MgZnO2 in space group Pmc2₁ with 3.12% Ce substitution on the Zn sublattice, 6.6×10²⁰ cm⁻³, ordered-alloy model without spin-orbit coupling, periodic arrangement of neutral dopant atoms, undoped bulk r2SCAN cell dimensions
functional: LAK on r2SCAN geometries
remark: not checked against measurements
mean energy of the second-lowest majority-spin Ce f level in the conduction band (above the valence band edge): 4.43 eV
bottom of the second-lowest majority-spin Ce f level in the conduction band (above the valence band edge): 4.05 eV
top of the second-lowest majority-spin Ce f level in the conduction band (above the valence band edge): 4.83 eV
filling of the second-lowest majority-spin Ce f level in the conduction band: 0.0 %
share on Ce of the second-lowest majority-spin Ce f level in the conduction band: 80 %